r2SCAN meta-GGA run on a-ZrO2 with a crystalline Au metal gate (remark: a learned potential made the glass; this method failed its lab check) finished: Φm,eff = 4.912 eV
r²SCAN+rVV10 with HSE06 band edges run on monoclinic Sc2Si2O7(110)/cubic C(111) heterojunction finished: band offset VBM(Sc2Si2O7) − VBM(C) = -3.25 eV, band offset CBM(Sc2Si2O7) − CBM(C) = -2.17 eV
r²SCAN+rVV10 run on P4/nmm LaOCl(001) on C2/m Gd3BiO3(100) finished: interface separation energy = 0.48 J/m^2, shortest film–substrate distance = 2.86 Å, interface dipole barrier = 0.23 eV
r²SCAN+rVV10 run on cubic Mo(100)/orthorhombic AlInN2(010) [wurtzite (10-10)] interface (remark: this method failed a lab check: work of separation) finished: interface separation energy = 3.15 J/m^2